1. MoWPt4 (No. 12): optB86b-vdW calculated band gap 0.00 eV
2. Mg3MnN3 (No. 143), neutral Mn antisite on the Mg site, 42-atom supercell, referenced to the pure elements: GGA-PBEsol formation energy 1.19 eV
3. Y3ScIn4N8 (No. 8), Pb substituting for In (site 3 of 4), substituted fraction x = 1/8: MACE-MPA-0 (machine-learned potential) substitution energy 1.42 eV
4. Pt2CuZn (I4/mmm): GGA-PBEsol density of states within about 0.4 eV of the Fermi level 0.438 states/eV per atom